Compound  Symmetry  System  Theory  Remark  Apparent carrier concentration from the magnitude of the mean Hall coefficient at 295 K [×10²² cm⁻³]  Hall mobility μ_H at 295 K per nanometer of mean free path [cm² V⁻¹ s⁻¹]
Th3P4-type La3Se4  -  after r2SCAN structural relaxation  LAK + Boltzmann transport with a constant mean free path  the same calculation in r2SCAN missed its lab check; without dispersion, so weakly bound layers or chains may lie too far apart  0.626  3.86
ScRuSi  Pnma  r2SCAN structure, axes b < a < c  r2SCAN + SOC + Boltzmann transport with a constant mean free path  the same calculation in r2SCAN missed its lab check; so anisotropic that a polycrystal's value can lie far from the mean  1.53  2.91
rhombohedral SrSn3  R-3m  after r2SCAN structural relaxation  PBEsol + Boltzmann transport with a constant mean free path  the same calculation in r2SCAN missed its lab check  1.10  2.16
orthorhombic LaNiSn  Pnma  r2SCAN-optimized geometry with lattice parameters b < c < a  HSE06 + Boltzmann transport with a constant mean free path  the same calculation in r2SCAN missed its lab check  1.77  1.54
orthorhombic Li4Sr3Sb4  Immm  r2SCAN-relaxed structure, a < b < c  HSE06 + Boltzmann transport with a constant mean free path  the same calculation in r2SCAN missed its lab check; without dispersion, so weakly bound layers or chains may lie too far apart; its Fermi surface is small, so slight doping could change this greatly; so anisotropic that a polycrystal's value can lie far from the mean  0.185  0.919
β-MgAgSb  -  after r2SCAN structural relaxation  r2SCAN + Boltzmann transport with a constant mean free path  this method missed its lab check; the bands' parts of the mean Hall coefficient nearly cancel, so unequal scattering could change even its sign  0.589  1.49
BaCu4As2  R-3m  r2SCAN structure  LAK + Boltzmann transport with a constant mean free path  the same calculation in r2SCAN missed its lab check  1.02  1.75
MnP-type MoAs  -  relaxed using the r2SCAN functional, b the shortest axis and c the longest  PBEsol + Boltzmann transport with a constant mean free path  the same calculation in r2SCAN missed its lab check  3.33  1.04
BaPdSi  P213  r2SCAN structure  r2SCAN + Boltzmann transport with a constant mean free path  this method missed its lab check  0.417  3.25
Zr5Rh2In4  Pbam  r2SCAN structure, axes c < a < b  PBEsol + Boltzmann transport with a constant mean free path  the same calculation in r2SCAN missed its lab check; so anisotropic that a polycrystal's value can lie far from the mean  0.278  6.48
cubic BaIrP  P213  after r2SCAN structural relaxation  PBEsol + Boltzmann transport with a constant mean free path  the same calculation in r2SCAN missed its lab check  0.660  2.48
MgZn2-type LuOs2  -  after r2SCAN structural relaxation  HSE06 + Boltzmann transport with a constant mean free path  the same calculation in r2SCAN missed its lab check; so anisotropic that a polycrystal's value can lie far from the mean  21.3  0.258
eta-AuSn4  Ccce  r2SCAN structure, axes c < a < b  r2SCAN + SOC + Boltzmann transport with a constant mean free path  the same calculation in r2SCAN missed its lab check  7.07  0.568
orthorhombic SrZn5  Pnma  r2SCAN-optimized geometry with lattice parameters b < c < a  LAK + Boltzmann transport with a constant mean free path  the same calculation in r2SCAN missed its lab check  1.54  2.00
D024 HfPd3  P63/mmc  r2SCAN structure  LAK + Boltzmann transport with a constant mean free path  the same calculation in r2SCAN missed its lab check  1.64  1.08
orthorhombic Ba3Ge5  Cmcm  relaxed using the r2SCAN functional, b the shortest axis and c the longest  PBEsol + Boltzmann transport with a constant mean free path  the same calculation in r2SCAN missed its lab check  2.35  0.730
Cu3P  P-3m1  r2SCAN structure  LAK + Boltzmann transport with a constant mean free path  the same calculation in r2SCAN missed its lab check; the lattice has imaginary phonons at 295 K in one or more functionals  3.67  1.19
orthorhombic HfWSi  Pnma  relaxed using the r2SCAN functional, b the shortest axis and c the longest  PBEsol + Boltzmann transport with a constant mean free path  the same calculation in r2SCAN missed its lab check  2.72  1.16
cubic ordered Mg0.5Cd0.5Ag  Fm-3m  after r2SCAN structural relaxation  HSE06 + Boltzmann transport with a constant mean free path  the same calculation in r2SCAN missed its lab check  10.4  0.644
rhombohedral Li2BaMg2Ge2  R-3m  after r2SCAN structural relaxation  LAK + Boltzmann transport with a constant mean free path  the same calculation in r2SCAN missed its lab check; its Fermi surface is small, so slight doping could change this greatly  0.0529  2.07
Mg2Ga  P-62c  r2SCAN structure  LAK + Boltzmann transport with a constant mean free path  the same calculation in r2SCAN missed its lab check  4.10  0.772
Ta5Ge3  I4/mcm  r2SCAN structure  r2SCAN + SOC + Boltzmann transport with a constant mean free path  the same calculation in r2SCAN missed its lab check; the mean Hall coefficient's sign depends on the scattering that is assumed  1.38  1.11
orthorhombic Ca2Ni3Ge2  Pmma  r2SCAN-optimized geometry with lattice parameters b < c < a  LAK + Boltzmann transport with a constant mean free path  the same calculation in r2SCAN missed its lab check; so anisotropic that a polycrystal's value can lie far from the mean  3.41  0.894
orthorhombic Ca2Zn3Sn6  Cmcm  r2SCAN-relaxed structure, c < a < b  PBEsol + Boltzmann transport with a constant mean free path  the same calculation in r2SCAN missed its lab check; the mean Hall coefficient's sign depends on the scattering that is assumed  2.35  0.854